Calculated properties

r²SCAN predicts that a (1 1 0)-oriented surface of Nb₄Sr₃O₁₂ (#204) (half a layer of O termination above O) has a workfunction of 3.0 eV.

r²SCAN predicts that the (001) surface of Hf3Ni4Sb4 (I-42m) (ending in half a plane of Ni over HfSb2) has a workfunction of 4.2 eV.

r²SCAN gives a (011̄2)-oriented surface of Ni₇Ca₃B₂ (#166) (half a layer of Ca termination above B) a workfunction of 3.7 eV.

r²SCAN predicts that a (0 0 1)-oriented surface of In₄IrNiBa₂ (#38) (half a layer of Ba termination above Ba and 2 In) has a workfunction of 2.0 eV.